Simulation summary

In6S2Se2Te5 (C2/m) by r2SCAN+D3(BJ) → volume 28.6 Å³/atom
Ti8CN (Fm-3m) by DFT-HSE06 → density of states within about 0.4 eV of the Fermi level 0.900 states/eV per atom, shear modulus (Hill average) 74.56 GPa, Young's modulus (Hill average) 194.8 GPa, highest zone-centre vibration of the computed cell 614.3 cm⁻¹, energy of mixing from Ti4N and Ti4C in the Pm-3m structure -4.618 meV/atom, Poisson's ratio (Hill average) 0.306